Computed values

Calculations on an In atom (bonded to 4 O at 2.03 to 2.09 Å) in amorphous InGaZnO4 (defect-free, quenched sample 5) with HSE06 on r²SCAN geometries (remark: such values missed their lab check, which had only other elements; a learned potential made the glass) yield a quadrupole coupling constant C_Q of ¹¹⁵In of 236 MHz.
Calculations on an In atom (bonded to 4 O; 2.54 Å from the defect) at interstitial H (charge -1; as a hydroxyl; nearest metals Zn at 2.1 Å, In at 2.5 Å, In at 2.5 Å, In at 2.6 Å and In at 3.2 Å) in In-Zn-O in the amorphous phase (In:Zn at. ratio 5:1) with LAK on r²SCAN geometries (remark: such values missed their lab check, which had only other elements; a learned potential made the glass; it may ionize in a larger cell; metals trap two of the electrons, and in HSE06 such forms are almost never as stable as charge +1) yield a quadrupole coupling constant C_Q of ¹¹⁵In of -341 MHz.
With LAK on r²SCAN geometries, we obtain for an In atom (bonded to 6 O; 3.41 Å from the defect) at interstitial H (charge +1; as a hydroxyl; nearest metals In at 2.6 Å, In at 2.6 Å, In at 2.7 Å, In at 3.1 Å and In at 3.3 Å) in In2O3 with an amorphous structure (remark: such values missed their lab check, which had only other elements; a learned potential made the glass) a quadrupole coupling constant C_Q of ¹¹⁵In of 191 MHz.
Calculations on an In atom (bonded to 5 O at 2.10 to 2.28 Å) in In-Ga-O in the amorphous phase (In:Ga at. ratio 3:1) (defect-free, quenched sample 2) with HSE06 on r²SCAN geometries (remark: such values missed their lab check, which had only other elements; a learned potential made the glass) yield a quadrupole coupling constant C_Q of ¹¹⁵In of 280 MHz.
With DFT-r2SCAN, we obtain for an In atom (neighbours O at 2.15, 2.15, 2.22, 2.33 and 2.44 Å; H at 1.91 Å; nearest metal Zn at 3.16 Å; 1.91 Å from the defect) at interstitial H (charge -1; as H on metal; nearest metals In at 1.9 Å, In at 2.1 Å, In at 3.6 Å, In at 3.7 Å and In at 3.8 Å) in In-Zn-O in the amorphous phase (In:Zn at. ratio 2:1) (remark: such values missed their lab check, which had only other elements; a learned potential made the glass; usually not the lowest form at this charge) a quadrupole coupling constant C_Q of ¹¹⁵In of 249 MHz and a quadrupolar asymmetry parameter η_Q of 0.39.
Calculations on an In atom (with a share of the trapped electrons; neighbours O at 2.14, 2.16 and 2.22 Å; nearest metal In at 2.72 Å; 3.39 Å from the defect) at interstitial H (charge -1; as a hydroxyl; nearest metals Zn at 2.5 Å, Zn at 2.6 Å, Ga at 2.7 Å, In at 2.8 Å and Ga at 3.0 Å) in amorphous In-Ga-Zn oxide (In:Ga:Zn = 2:1:1) with DFT-r2SCAN (remark: such values missed their lab check, which had only other elements; a learned potential made the glass; the structure isn't a minimum in HSE06; metals trap two of the electrons, and in HSE06 such forms are almost never as stable as charge +1; includes a lasting rearrangement of the glass) yield a quadrupole coupling constant C_Q of ¹¹⁵In of -314 MHz and a quadrupolar asymmetry parameter η_Q of 0.57.
Calculations on an In atom (bonded to 6 O; 2.70 Å from the defect) at interstitial H (charge -1; as H on metal; nearest metals Ga at 1.6 Å, Zn at 2.0 Å, In at 2.7 Å, Zn at 3.0 Å and Zn at 3.3 Å) in amorphous In-Ga-Zn oxide (In:Ga:Zn = 4:2:3) with LAK on r²SCAN geometries (remark: such values missed their lab check, which had only other elements; a learned potential made the glass; usually not the lowest form at this charge) yield a quadrupole coupling constant C_Q of ¹¹⁵In of 226 MHz.
Calculations on an In atom (bonded to 6 O at 2.07 to 2.62 Å) in amorphous In-Ga-Zn-O (In:Ga:Zn = 3:1:2) (defect-free, quenched sample 6) with HSE06 on r²SCAN geometries (remark: such values missed their lab check, which had only other elements; a learned potential made the glass) yield a quadrupole coupling constant C_Q of ¹¹⁵In of -220 MHz.
With DFT-r2SCAN, we obtain for an In atom (bonded to 6 O at 2.13 to 2.30 Å) in amorphous In-Ga-Zn-O (In:Ga:Zn = 10:1:1) (defect-free, quenched sample 3) (remark: such values missed their lab check, which had only other elements; a learned potential made the glass) a quadrupole coupling constant C_Q of ¹¹⁵In of 163 MHz and a quadrupolar asymmetry parameter η_Q of 0.54.
Calculations on an In atom (bonded to 5 O; 2.73 Å from the defect) at interstitial H (charge +1; as a hydroxyl; nearest metals Zn at 2.3 Å, Ga at 2.5 Å, In at 2.7 Å, Zn at 2.8 Å and Ga at 3.0 Å) in amorphous In-Ga-Zn-O (In:Ga:Zn = 1:2:1) with HSE06 on r²SCAN geometries (remark: such values missed their lab check, which had only other elements; a learned potential made the glass; includes a lasting rearrangement of the glass) yield a quadrupole coupling constant C_Q of ¹¹⁵In of 187 MHz.
Calculations on an In atom (bonded to 6 O; 2.77 Å from the defect) at interstitial H (charge -1; as a hydroxyl; nearest metals Zn at 2.4 Å, Zn at 2.5 Å, Zn at 2.6 Å, In at 2.8 Å and Zn at 3.1 Å) in amorphous In-Ga-Zn-O (In:Ga:Zn = 1:1:2) with HSE06 on r²SCAN geometries (remark: such values missed their lab check, which had only other elements; a learned potential made the glass; it may ionize in a larger cell; metals trap two of the electrons, and in HSE06 such forms are almost never as stable as charge +1) yield a quadrupole coupling constant C_Q of ¹¹⁵In of 332 MHz.
With DFT-r2SCAN, we obtain for an In atom (bonded to 5 O; 3.37 Å from the defect) at interstitial H (charge +1; as a hydroxyl; nearest metals Zn at 2.4 Å, In at 2.5 Å, In at 2.8 Å, In at 3.0 Å and In at 3.1 Å) in amorphous In-Ga-Zn-O (In:Ga:Zn = 5:1:3) (remark: such values missed their lab check, which had only other elements; a learned potential made the glass) a quadrupole coupling constant C_Q of ¹¹⁵In of 395 MHz and a quadrupolar asymmetry parameter η_Q of 0.30.
Calculations on an In atom (bonded to 5 O at 2.08 to 2.17 Å) (the lower in coupling of 2 such) in amorphous In-Ga-Zn oxide (In:Ga:Zn = 4:1:1) (defect-free, quenched sample 2) with LAK on r²SCAN geometries (remark: such values missed their lab check, which had only other elements; a learned potential made the glass; the sign means little, as η is near 1) yield a quadrupole coupling constant C_Q of ¹¹⁵In of 99 MHz.
With LAK on r²SCAN geometries, we obtain for an In atom (bonded to 6 O; 3.83 Å from the defect) at interstitial H (charge -1; as a hydroxyl; nearest metals In at 2.7 Å, In at 2.7 Å, In at 2.9 Å, In at 3.0 Å and Ga at 3.0 Å) in amorphous In-Ga-Zn-O (In:Ga:Zn = 3:1:1) (remark: such values missed their lab check, which had only other elements; a learned potential made the glass; metals trap two of the electrons, and in HSE06 such forms are almost never as stable as charge +1) a quadrupole coupling constant C_Q of ¹¹⁵In of -266 MHz.